Crystal; Case; Theory; Remark; Binding energy against the free atom (positive if bound) [eV]
single Mn adatom on α-cristobalite SiO2(101) with 2.4 OSiMe3 and 2.4 OH per nm²; before reaction with the surface; HSE06+D3(BJ)//r2SCAN+rVV10; "the same calculation in r2SCAN+rVV10 missed its lab check; an atom lies within the surface"; 0.51
lone Ti atom adsorbed on H-covered Si(100)-2×1 (two H per dimer, one on each Si atom); surface reactions not excluded; rev-vdW-DF2; "the same calculation in r2SCAN+rVV10 missed its lab check; an atom lies within the surface; it reacts with the surface, and a lower structure may well be missing"; 3.66